DFT results

rev-vdW-DF2+SOC predicts that Mo3VS8 (space group P-6m2) (-1.5% biaxial strain in the (0001) plane) has a theoretical E_gap of 0.00 eV.
TASK predicts that Zr2Ti5C3N4 (space group R3m) ((0001) plane strained biaxially by +1.2%) has a theoretical E_gap of 0.00 eV.